Simulation summary

Q: What does LC-ωPBE-D3(BJ)/SMD//B3LYP-D4 give for the aqueous cleavage of the Si-H bond of Si(GeH3)2(SiH3)-H (a cluster model of SiGe) by F⁻ (3 further explicit waters, etchant at 1 mol/L, associative path) (remark: this method missed its lab check; the change with temperature is unreliable)?
A: The log10 k (Eyring, per bond, k in s⁻¹, 80 °C, 1 M etchant) is -8.8.

Task: estimate the ωB97M-V/C-PCM//B3LYP-D4 result for the aqueous cleavage of the Si-O bond of Si(OSiH3)2(OH)-OSiH3 (a cluster model of SiO2) by water (helped by NH4⁺) (3 additional explicit H₂O, etchant at 1 mol L⁻¹, associative reaction path) (remark: this method missed its lab check; the change with temperature is unreliable).
Answer: log10 k (Eyring, per bond, k in s⁻¹, 80 °C, 1 M etchant) -4.0